H2O/Mo(110), clean surface, non-dissociative adsorption, θ = 0.89 nm⁻²
functional: r2SCAN+rVV10
remark: at best metastable, as a reacted form is lower in r2SCAN+rVV10
shortest bond length between an O atom of the adsorbate and an Mo atom of the surface: 2.29 angstrom
maximum change in O–H bond length upon adsorption: 0.008 angstrom

amorphous SiO2 with 4.1 Si-CH3 groups/nm², surface O atom (bonded to Si, and to In of the adsorbate; 2.3 Å below the adsorbate-free surface's top heavy atom) beside reacted InMe3 (split into C2H6In (on O) and CH3 (on Si)), areal coverage of 0.69 per square nanometer
functional: r2SCAN+rVV10
remark: one small patch, and a learned potential made the glass; other products may be lower
O–Si bond length: 1.59 angstrom
r(O_surf–In_ads): 2.04 angstrom

amorphous InGaZnO4, O atom (bonded to 2 Ga and 1 Zn; 3.92 Å from the defect) at interstitial H (charge -1; as a hydroxyl; nearest metals Zn at 2.3 Å, Zn at 2.5 Å, Zn at 2.6 Å, In at 2.7 Å and Ga at 3.3 Å)
functional: LAK on r2SCAN geometries
remark: such values missed their lab check; a learned potential made the glass; it may ionize in a larger cell; metals trap two of the electrons, and in HSE06 such forms are almost never as stable as charge +1
¹⁷O NMR quadrupolar coupling parameter C_Q: 5.06 MHz

gaseous InMe, name: methylindium
functional: binary-encounter-Bethe (BEB) theory on Hartree-Fock orbitals with an ωB97M-V threshold
remark: not checked against measurements
total ionization cross section at an incident electron energy of 8 eV: 0.143 Å²
total ionization cross section at an incident electron energy of 10 eV: 0.811 Å²
total ionization cross section at an incident electron energy of 12 eV: 1.39 Å²
total ionization cross section at an incident electron energy of 15 eV: 2.43 Å²
total ionization cross section at an incident electron energy of 20 eV: 4.15 Å²
total ionization cross section at an incident electron energy of 30 eV: 6.13 Å²

bare monoclinic ZrO2(-111), reaction Zr(HCOO)* + HCOOH(g) → Zr(HCOO)2* + H* (on O) at a top Zr atom (originally bonded to 6 O), 1.33 nm² cell
functional: RPBE//r2SCAN+rVV10
remark: not checked against measurements; a state may be metastable
ΔE_rxn for the ligand-uptake step: -0.52 eV

dissociation of adsorbed W(CH3)4 into adsorbed W(CH3)3 and CH3 on the Si-terminated (112) surface of tetragonal WSi2
functional: harmonic transition-state theory on optB88-vdW//rev-vdW-DF2
remark: the same calculation in rev-vdW-DF2 missed its lab check on barriers; no saddle, as the path falls straight to the products
200 °C forward rate constant, log10(k/s⁻¹): 12.4
300 °C forward rate constant, log10(k/s⁻¹): 12.5
400 °C forward rate constant, log10(k/s⁻¹): 12.5
log₁₀(k_−1/s⁻¹), reverse step, per site with θ = 1 for each reacting adsorbate, T = 300 °C: 0.9

CeO2 (Fm-3m), fluorite-type structure, in shear on (001) along [110], other stresses relaxed
functional: r2SCAN
remark: not checked against measurements; approximate; only a few wavevectors were tested
ideal strength (true stress, limited by phonon instability): 9.50 GPa
engineering shear strain γ at first instability: 21.0 %

beta-Si3N4, oxygen–magnesium defect pair (O(N)–Mg(Si)), most stable geometry for each charge state
functional: HSE06
remark: the supercell may bias an open shell's anisotropy; not checked against measurements
min eig(Pij), elastic dipole tensor, q = +1, EF − E_VBM = 0 (positive for expansion): 10.4 eV
intermediate principal value of the force dipole tensor (elastic dipole, positive for dilation of the crystal) in the +1 charge state, EF at the valence band top: 11.5 eV
P_max(q = +1, EF = E_VBM), largest eigenvalue of the elastic dipole tensor (positive = expansion): 18.6 eV

alpha-Al2O3 (R-3c), La on Al's site next to interstitial H, charge -1, C1 symmetry, local vibrational mode: the 2nd highest of 3
functional: PBEsol at r2SCAN's lattice
harmonic wavenumber for a supercell of 80 lattice sites with single-k-point sampling: 1375 cm-1

W→Ir substitution (W in place of Ir) at the Σ3 (111)[1-10] symmetric tilt GB in CsCl-structure IrAl, one solute per 0.62 nm² of boundary area
functional: RPBE
remark: not checked against measurements; the fracture surfaces are metastable
Rice-Wang change in work of separation per solute atom, solute at its most stable site on either fracture surface (negative if embrittling): -1.12 eV

Ge (Fd-3m) with B on 1.56% of the Ge sites (6.8×10²⁰ cm⁻³), periodic array of neutral dopants, at the undoped r2SCAN lattice, no spin-orbit coupling, conduction band edge taken at L
functional: HSE06 on r2SCAN geometries
remark: not checked against measurements
EV − EF: 0.320 eV
energy difference between the conduction band edge and the Fermi level (Ec − EF): 1.004 eV

gaseous Fe(CO)4, name: tetracarbonyliron
functional: ωB97M-V without VV10//ωB97X-D3(BJ)
remark: not checked against measurements; a ground state's spin is unsure
static isotropic electronic polarizability α_iso: 14.2 Å³

the reactant complex of the gas-phase oxidative addition Ru(dmbd)(CO)2 + Si2H6 → Ru(SiH3)2(dmbd)(CO)2, singlet; dmbd: 2,3-dimethylbutadiene
functional: ωB97X-D3(BJ)
molar entropy at 298 K and 1 bar referenced to the isolated reactants: -183.9 J/(mol K)
additional inter-reactant Ru–H bond distance: 1.64 angstrom
bond order (Mayer) of the additional Ru···H bonding interaction between the reactants: 0.54
Hirshfeld group charge Q of the atoms originating from the first reactant: 0.19 e

initially clean rutile SnO2(110) with 4.7 adsorbed HCl molecules per nm², removal of one surface atom as H2O(g), 1.29 nm² supercell
functional: RPBE//r2SCAN+rVV10
remark: not checked against measurements; an upper bound; sensitive to the slab's thickness
lowest removal energy found among the sites, with any ligands supplied by the surface: 0.92 eV

ligand-elimination step CuI* + B* → Cu* + BI* on Cu(111)
functional: optB88-vdW//rev-vdW-DF2
remark: the same calculation in rev-vdW-DF2 missed its lab check; the saddle is only one stage's, and another may be higher; a lower minimum lies just before the saddle; DFT didn't follow the whole path; the top lies below the separated reactants or products
reaction barrier referenced to the separately adsorbed reactants: -0.15 eV

monoclinic P21/c Hf0.5Zr0.5O2 with 3.12% cation-site Ba doping and 1.56% of O sites vacant for charge compensation, epitaxial constraint: polar phase (111), biaxial strain +3%, orientation of lowest energy for this phase, 1 SQS, Zr16Hf15BaO63
functional: r2SCAN+rVV10
average Z*_Born(Ba): 2.88 e
average Z*_Born(Hf): 5.19 e
average Z*_Born(Zr): 5.25 e
average Z*_Born(O): -2.61 e

gaseous BH(NH3), name: amminehydridoboron
functional: PBE0-D3(BJ)//ωB97X-D3(BJ)
remark: not checked against measurements; a ground state's spin is unsure; the ion is at best metastable; a dipole-bound anion wouldn't show in this basis
AEA to a weakly bound anionic complex of fragments: -0.14 eV

gas-phase dissociation Si2⁺ → Si⁺ + Si, parent molecule: disilicon
functional: ωB97M-V//ωB97X-D3(BJ)
remark: not checked against measurements
ΔE_diss(0 K): 3.41 eV

gas-phase ion-pair formation e⁻ + SiMe(NHMe) → Si(NHMe)⁺ + CH3⁻ + e⁻
functional: CCSD(T)//ωB97X-D3(BJ)
remark: not checked against measurements
thermochemical threshold Eth(0 K): 9.67 eV

Au_2/Si(100)-p(2×2), clean, asymmetric dimers, unreacted adsorbed state
functional: PBEsol
remark: the same calculation in r2SCAN+rVV10 missed its lab check; may include a change of the surface itself; a much lower form may have been missed; the heaped form may be barely stable, or a saddle
energy of the heaped or upright form less the flat-lying form: 2.28 eV

antifluorite Ir2P
functional: PBEsol + Boltzmann transport with electron-phonon scattering
remark: the same calculation in r2SCAN missed its lab check; the lattice has imaginary phonons at 295 K in one or more functionals
intrinsic (phonon-limited) resistivity ρ at 295 K: 4.20 μΩ cm
electron mean free path λ at 295 K, from the ρλ product and the phonon-limited resistivity: 21.7 nm

the reaction CN* → C* + N* on Ru(10-11)
functional: optB88-vdW//rev-vdW-DF2
remark: not checked against measurements
energy change of the surface reaction, each species adsorbed on its own: -0.81 eV

3-hexyne adsorbed on hydroxylated monoclinic HfO2(-111), with 2.3 terminal OH and 2.3 bridging OH per nm², non-dissociative adsorption, θ = 0.76 nm⁻²
functional: ωB97M-V//r2SCAN+rVV10
remark: not checked against measurements
binding energy to the surface (negative if bound): -1.00 eV

Pt2Al3 (No. 164), off-center C on the Al site, crystallographic position 2d, occupied by Al in the ideal crystal
functional: RPBE + defect scattering theory
remark: not checked against measurements
orientationally averaged specific residual resistivity (dilute limit): 18.4 μΩ cm per at.%